First-principles data

[PBEsol] monoclinic CrCo5(010) slab (Cm), film thickness 3.7 Å (remark: doubtful): total magnetic moment per atom = 1.1 μB per atom
[r²SCAN+SOC] HfTi2C2N (I4mm), neutral C vacancy (next to 4 Hf and 2 Ti), 30-atom cell: density of electronic states g(E) within roughly 0.4 eV on either side of the Fermi level = 0.262 states/eV per atom